Computed values

cubic ScN (100) (Fm-3m) (15.7 Å thick slab, relaxed (1×1) surface cell, cleaved between planes 2.25 Å apart, both surfaces terminated by Sc and N) was studied in r²SCAN (remark: on a k-mesh that may miss the band edges), where its calculated band gap of the slab (with its surface states) equals 0.33 eV.